Simulation summary

## Mg3Cd5Si4 (P-43m, cubic)
r2SCAN meta-GGA results
computed band gap: 0.00 eV

## Mg2RuGa (P6_3/mmc, hexagonal)
r2SCAN meta-GGA results
density of states within about 0.2 eV of the Fermi level: 0.500 states/eV per atom